At the LDA level, rutile TiO2 with 1 Nd for Ti and 1 Ta for Ti in 16 formula units (lowest arrangement found, stress-free, space group Cm, the ideal rutile cell's axes a ≤ b) (remark: the same calculation in r2SCAN+rVV10 missed its lab check; the rutile cell is partly reconstructed; the rutile cell can't hold a distortion that may lower it; the cell is polar, so this may be a frozen ferroelectric's response; undoped rutile TiO2 comes out much too soft) shows a frequency of the a-polarised soft phonon of 38 cm⁻¹, a soft-mode frequency (E ∥ b) of 38 cm⁻¹, a soft phonon frequency for polarization along c of 63 cm⁻¹, a soft-mode fraction of the ionic dielectric constant along a of 0.19, a Δε_soft/ε_ion along b of 0.19 and a soft-mode dielectric strength normalised to the sum over all polar phonons (E ∥ c) of 0.43. According to LDA, rutile TiO2 with 1 In for Ti and 1 V for Ti in 16 formula units (lowest arrangement found, stress-free, space group Cm, the ideal rutile cell's axes a ≤ b) (remark: the same calculation in r2SCAN+rVV10 missed its lab check; the cell is polar, so this may be a frozen ferroelectric's response; undoped rutile TiO2 comes out much too soft) has a frequency of the a-polarised soft phonon of 124 cm⁻¹, a soft-mode frequency (E ∥ b) of 124 cm⁻¹, a soft phonon frequency for polarization along c of 86 cm⁻¹, a soft-mode fraction of the ionic dielectric constant along a of 0.14, a Δε_soft/ε_ion along b of 0.14 and a soft-mode dielectric strength normalised to the sum over all polar phonons (E ∥ c) of 0.24. At the GGA-PBEsol level, perovskite BaZrO3 with 6 Sn for Zr in 8 formula units (one quasi-random cell, stress-free, space group P4/mmm, pseudocubic axes a ≤ b ≤ c) (remark: the same calculation in r2SCAN+rVV10 missed its lab check; its symmetry isn't settled) shows a frequency of the a-polarised soft phonon of 117 cm⁻¹, a soft-mode frequency (E ∥ b) of 117 cm⁻¹, a soft phonon frequency for polarization along c of 117 cm⁻¹, a soft-mode fraction of the ionic dielectric constant along a of 0.45, a Δε_soft/ε_ion along b of 0.45 and a soft-mode dielectric strength normalised to the sum over all polar phonons (E ∥ c) of 0.42. According to r2SCAN+rVV10, the 8-formula-unit perovskite SrZrO3 cell containing 2 Gd in place of Sr and 1 vacant Sr site (lowest arrangement found, stress-free, space group Pm, pseudocubic axes a ≤ b ≤ c) (remark: this method missed its lab check) has a frequency of the a-polarised soft phonon of 84 cm⁻¹, a soft-mode frequency (E ∥ b) of 230 cm⁻¹, a soft phonon frequency for polarization along c of 230 cm⁻¹, a soft-mode fraction of the ionic dielectric constant along a of 0.20, a Δε_soft/ε_ion along b of 0.37 and a soft-mode dielectric strength normalised to the sum over all polar phonons (E ∥ c) of 0.13. According to r2SCAN+rVV10, a perovskite (BaZrO3)_8 cell with Al occupying 1 and Ta occupying 1 of the Zr positions (lowest arrangement found, stress-free, space group Pm-3m, pseudocubic axes a ≤ b ≤ c) (remark: this method missed its lab check) has a frequency of the a-polarised soft phonon of 124 cm⁻¹, a soft-mode frequency (E ∥ b) of 124 cm⁻¹, a soft phonon frequency for polarization along c of 124 cm⁻¹, a soft-mode fraction of the ionic dielectric constant along a of 0.54, a Δε_soft/ε_ion along b of 0.54 and a soft-mode dielectric strength normalised to the sum over all polar phonons (E ∥ c) of 0.54. According to LDA, rutile-type TiO2 with 1 substitutional Mg on the Ti sublattice and 1 vacancy on the O sublattice per 8-formula-unit cell (lowest arrangement found, (110) film clamped to the lattice of SnO2, space group P1, the ideal rutile cell's axes a ≤ b) (remark: the same calculation in r2SCAN+rVV10 missed its lab check; for one orientation of the dopants; the film keeps a shear from its dopants' order; the cell is polar, so this may be a frozen ferroelectric's response; r2SCAN+rVV10 missed a lab check of how strain shifts anatase's soft mode; undoped rutile TiO2 comes out much too soft) has a frequency of the a-polarised soft phonon of 288 cm⁻¹ and a Δε_soft/ε_ion along b of 0.13. At the LDA level, perovskite BaTiO3 with 2 Ba replaced by Y and 2 Ti by Al in a supercell of 8 formula units (one quasi-random cell, stress-free, space group Cm, pseudocubic axes a ≤ b ≤ c) (remark: the same calculation in r2SCAN+rVV10 missed its lab check; the cell is polar, so this may be a frozen ferroelectric's response) shows a frequency of the a-polarised soft phonon of 79 cm⁻¹, a soft-mode frequency (E ∥ b) of 79 cm⁻¹, a soft phonon frequency for polarization along c of 79 cm⁻¹, a soft-mode fraction of the ionic dielectric constant along a of 0.11, a Δε_soft/ε_ion along b of 0.11 and a soft-mode dielectric strength normalised to the sum over all polar phonons (E ∥ c) of 0.19. At the GGA-PBEsol level, perovskite BaTiO3 with 2 Na for Ba and 2 Nb for Ti in 8 formula units (one quasi-random cell, stress-free, space group Cm, pseudocubic axes a ≤ b ≤ c) (remark: the same calculation in r2SCAN+rVV10 missed its lab check; the cell is polar, so this may be a frozen ferroelectric's response) shows a frequency of the a-polarised soft phonon of 87 cm⁻¹, a soft-mode frequency (E ∥ b) of 87 cm⁻¹, a soft phonon frequency for polarization along c of 89 cm⁻¹, a soft-mode fraction of the ionic dielectric constant along a of 0.21, a Δε_soft/ε_ion along b of 0.21 and a soft-mode dielectric strength normalised to the sum over all polar phonons (E ∥ c) of 0.15. According to r2SCAN+rVV10, anatase-phase TiO2 with 2 Y substituted for Ti and 1 O atom removed in a cell of 8 formula units (lowest arrangement found, stress-free, space group P1, the ideal anatase cell's axes a ≤ b) (remark: this method missed its lab check; the anatase cell is probably only metastable; the anatase cell may be better seen as another phase, as it has trigonal-prismatic sites; the anatase cell is partly reconstructed) has a frequency of the a-polarised soft phonon of 512 cm⁻¹ and a soft-mode fraction of the ionic dielectric constant along a of 0.13. According to LDA, a perovskite SrZrO3 supercell of 8 formula units with 2 Zr replaced by Ga and 1 O removed (lowest arrangement found, stress-free, space group Amm2, pseudocubic axes a ≤ b ≤ c) (remark: the same calculation in r2SCAN+rVV10 missed its lab check; the cell is polar, so this may be a frozen ferroelectric's response; its symmetry isn't settled) has a frequency of the a-polarised soft phonon of 62 cm⁻¹, a soft-mode frequency (E ∥ b) of 62 cm⁻¹, a soft phonon frequency for polarization along c of 99 cm⁻¹, a soft-mode fraction of the ionic dielectric constant along a of 0.19, a Δε_soft/ε_ion along b of 0.19 and a soft-mode dielectric strength normalised to the sum over all polar phonons (E ∥ c) of 0.10. At the LDA level, rocksalt MgO with 2 Sc_Mg and 2 N_O per 16 f.u. (lowest arrangement found, stress-free, space group Fmmm, pseudocubic axes a ≤ b ≤ c) (remark: the same calculation in r2SCAN+rVV10 missed its lab check) shows a frequency of the a-polarised soft phonon of 389 cm⁻¹, a soft-mode frequency (E ∥ b) of 346 cm⁻¹, a soft phonon frequency for polarization along c of 346 cm⁻¹, a soft-mode fraction of the ionic dielectric constant along a of 0.48, a Δε_soft/ε_ion along b of 0.11 and a soft-mode dielectric strength normalised to the sum over all polar phonons (E ∥ c) of 0.11. At the r2SCAN+rVV10 level, NaCl-type CaO with 2 Be substituted for Ca per 16 formula units (one quasi-random cell, stress-free, space group P-1, pseudocubic axes a ≤ b ≤ c) (remark: this method missed its lab check) shows a frequency of the a-polarised soft phonon of 290 cm⁻¹, a soft-mode frequency (E ∥ b) of 266 cm⁻¹, a soft phonon frequency for polarization along c of 288 cm⁻¹, a soft-mode fraction of the ionic dielectric constant along a of 0.14, a Δε_soft/ε_ion along b of 0.16 and a soft-mode dielectric strength normalised to the sum over all polar phonons (E ∥ c) of 0.19.